DFT results

We ran r2SCAN+rVV10 on a gain peak (mostly the symmetric C-H stretch of CH3 bonded to N) in the infrared difference spectrum (after less before, reacting groups only, field normal to the surface, 20 cm-1 line width) of the step Hf-O-H* + SiH(NMe2)3 → Hf-O-SiH(NMe2)2* + HNMe2 (earlier: HfCl4 binds at O-H and loses Cl as HCl, then H2O replaces the grafted group's Cl with OH, releasing HCl (three times)) on (101)-oriented alpha-cristobalite SiO2 with 4.9 Q3 Si-OH surface sites per nm² (cell covering 1.6 square nanometres) (remark: such values missed their lab check in r2SCAN+rVV10; the product may have lower forms) and found that its harmonic wavenumber is 2981 cm-1.